First-principles data

GFN1-xTB (tight binding) gives trigonal SnGe5Si2 (P3m1) (ordered, space group P3m1, 30% unlike pairs) an energy difference ΔE with respect to the P3m1 arrangement having 20% dissimilar-atom pairs of 1.129 meV/atom.
revPBE gives trigonal Cd2HgZnS4 (P3m1) (ordered, space group P3m1, 10% unlike pairs) (remark: doubtful: it includes the strain energy of another functional's geometry) an energy difference ΔE with respect to the P3m1 arrangement having 20% dissimilar-atom pairs of -0.105 meV/atom.
vdW-DF-C09 predicts that trigonal Nb2S3Se (P-3m1) (ordered, space group P-3m1, 5% unlike pairs) (remark: doubtful: it includes the strain energy of another functional's geometry) has an energy difference ΔE with respect to the P3m1 arrangement having 20% dissimilar-atom pairs of 0.635 meV/atom.
LDA gives trigonal Cd2Hg3ZnTe6 (P3m1) (ordered, space group P3m1, 30% unlike pairs) (remark: doubtful: it includes the strain energy of another functional's geometry) an energy difference ΔE with respect to the P3m1 arrangement having 20% dissimilar-atom pairs of 0.547 meV/atom.
PET-MAD-S 1.6+D3(BJ) (machine-learned potential) predicts that trigonal Zn4S2SeTe (P3m1) (ordered, space group P3m1, 10% unlike pairs) has an energy difference ΔE with respect to the P3m1 arrangement having 20% dissimilar-atom pairs of 0.090 meV/atom.
SevenNet-l3i5 (machine-learned potential) gives CdHgZn2S4 (P3m1) (P3m1 order with 40% unlike pairs) an energy difference ΔE with respect to the P3m1 arrangement having 20% dissimilar-atom pairs of 1.362 meV/atom.